Simulation summary

Compound  Case  Theory  Remark  Result
clean tantalum (110) surface  ordered monolayer of the thiol C7H8S (R-SH → RS* + ½ H2, R = benzyl), Γ = 4.35 molecules nm⁻², 2/cell  rev-vdW-DF2  not checked against measurements; a packing with broken molecules is lower, so the layer may not last  ΔE<sub>rxn</sub> per molecule (vs uncoated surface + gas, negative if favourable) -3.07 eV; reaction energy per unit area relative to the uncoated surface and gas-phase molecules (negative = favorable) -13.3 eV/nm²
clean titanium (0001) surface  ordered monolayer of the thiol C6H6S (R-SH → RS* + ½ H2, R = phenyl), Γ = 3.37 molecules nm⁻², 1/cell  optB88-vdW on rev-vdW-DF2 geometries  not checked against measurements; r2SCAN+rVV10's magnetism here may be an artefact; a ring has leant over, and binds through its carbons; without spin, though the layer may be magnetic  ΔE<sub>rxn</sub> per molecule (vs uncoated surface + gas, negative if favourable) -3.66 eV
bare Al(111)  ordered monolayer of the alkyne C10H18 (R-C≡CH → RCC* + ½ H2, R = octyl), 4.15 molecules per nm², 2 per cell  rev-vdW-DF2  not checked against measurements; a thicker slab binds a little more weakly  ΔE<sub>rxn</sub> per molecule (vs uncoated surface + gas, negative if favourable) -1.12 eV; reaction energy per unit area relative to the uncoated surface and gas-phase molecules (negative = favorable) -4.7 eV/nm²